Calculated properties

[r2SCAN+U] RbFe(SeO4)2 [P321]: m_n* parallel to the (001) plane = 28 m0
[r2SCAN] Mg-Rh-In compound Mg12RhIn3 [P4/mmm]: R at λ = 450 nm = 77 %, R at λ = 550 nm = 78 %, R at λ = 633 nm = 80 %, R at λ = 650 nm = 81 %
[r2SCAN] Pa2AmO6 (protactinium americium oxide) [P-3m1]: per-atom electron population of the occupied Pa(6d) states = 1.5, occupied Pa 6d band centre relative to E_F = -6.74 eV, per-atom electron population of the occupied Pa(5f) states = 1.6, occupied Pa 5f band centre relative to E_F = -4.19 eV, per-atom electron population of the occupied Am(6d) states = 1.0, occupied Am 6d band centre relative to E_F = -5.81 eV
[r2SCAN+rVV10] Cs2SiOSe2 [C2/m]: average electron effective mass = 0.37 m0
[HSE06] Fe3F8·2H2O [P-1]: largest magnitude of the magnetisation integrated over one Fe-centred atomic sphere = 4.12 μB, largest magnitude of the magnetisation integrated over one F-centred atomic sphere = 0.11 μB
[r2SCAN] SrCuSeF [P4/nmm]: avg. Bader charge (Sr) = 1.62 e, avg. Bader charge (Cu) = 0.34 e, avg. Bader charge (Se) = -1.09 e, avg. Bader charge (F) = -0.86 e
[r2SCAN] Hf6C4P [Cmcm]: ε″ (interband, 0.5 eV) = 45, ε″ (interband, 0.75 eV) = 35, ε″ (interband, 1 eV) = 28, ε″ (interband, 1.25 eV) = 22, ε″ (interband, 1.5 eV) = 18, ε″ (interband, 2 eV) = 14
[r2SCAN+rVV10 shifted to the HSE06 gap] calcium hydroxybromide (Ca(OH)Br) [C2/m]: principal index of refraction at λ = 589 nm with vibration direction 17° from c = 1.75, refractive index n at 35° from [100] (λ = 589 nm) = 1.77, b-axis refractive index at 589 nm = 1.77
[r2SCAN shifted to the HSE06 gap] strontium orthophosphate (Sr3(PO4)2) [Cmce]: RI at 589 nm (along a) = 1.64, b-axis refractive index at 589 nm = 1.62, n_c(589 nm) = 1.64
[r2SCAN] Gd-Cu-Cd compound Gd2Cu2Cd [P4/mbm]: elastic constant C11 = 98.1 GPa, elastic constant C12 = 55.7 GPa, elastic constant C13 = 60.7 GPa, elastic constant C33 = 84.2 GPa, elastic constant C44 = 39.6 GPa, elastic constant C66 = 32.8 GPa
[r2SCAN] Ca3MgAg4 [P4/mmm]: ε″ (interband, 0.5 eV) = 85, ε″ (interband, 0.75 eV) = 37, ε″ (interband, 1 eV) = 19, ε″ (interband, 1.25 eV) = 16, ε″ (interband, 1.5 eV) = 12, ε″ (interband, 2 eV) = 5.9
[r2SCAN] Nb6P2N [C2/m]: ε″ (interband, 3 eV) = 19, ε″ (interband, 5 eV) = 11